Computed values

At the GGA-PBEsol level, Ti segregated to the coincidence interface between Ru(0001) and O-terminated alpha-quartz SiO2(0001) (solute coverage 1 atom per 0.82 nm², 13:4 coincidence cell, 13.9° rotation, SiO2 strained -0.9% and -0.9%) (remark: not checked against measurements; an idealized interface, with no sites tried inside the SiO2; a lower, rearranged form isn't counted) shows a solute segregation energy to the lowest-energy site from a substitutional site in bulk Ru (negative if bound) of -2.35 eV.
At the PBE0-D3(BJ)/SMD//B3LYP-D4 level, the aqueous oxidation of the Si-Si bond of Si(SiH3)2(OH)-SiH3 (a cluster model of silicon) by H2O2 with HCl (3 further explicit waters, etchant at 1 mol/L, its parts already together, an alternative to the lowest path found, one-step oxidation) (remark: this method missed its lab check) shows a Gibbs free energy barrier at 25 °C (largest rise from the reactants or any preceding minimum) of 109.3 kJ/mol.